rVV10 gives a neutral vacant bromine site (site 1 of 2) in triclinic SbBrCl3 (P1) (30-atom cell, from the pure elements) a formation enthalpy of 0.90 eV. HSE06+D3 predicts that a free-standing 2D crystal of rhombohedral InS (R-3m) (3 layers) has a theoretical band gap Eg of 2.06 eV. When bulk InS (orthorhombic, Pnnm) is measured, the band gap is 2.07 eV (4.2 K). mBEEF predicts that a neutral vacant fluorine site (site 1 of 3) in orthorhombic BaMo2F8 (Immm) (33-atom cell) (remark: not the ground state) has a net spin magnetic moment per cell of 19 Bohr magnetons and a highest spin moment of any atom of 2.842 Bohr magnetons. r2SCAN gives a (100) slab of tetragonal Ta8W (I4/mmm) (19.6 Å film) an average nearest-neighbor distance of 2.779 Å, a distance between the top and bottom atomic planes of the slab of 17.78 Å and a min. internuclear distance of 2.676 Å. r2SCAN gives a (100) slab of tetragonal LiAg3Cl4 (I-42m) (11.6 Å film) a surface energy per unit area of 0.30 J m-2. TM predicts that monoclinic Pd4GeSi3 (Pm) has a density of electronic states g(E) within roughly 0.4 eV on either side of the Fermi level of 0.286 states/eV per atom. r2SCAN+rVV10 predicts that monoclinic SiGe2Sb3Te9 (Cm) (remark: doubtful: it includes the strain energy of another functional's geometry) has an E_form of -0.04 eV atom⁻¹. r2SCAN gives a (10-10) slab of hexagonal Na3Sr3Sb2Bi (P-62m) (21.3 Å film) a conduction band minimum below the vacuum level of 2.08 eV.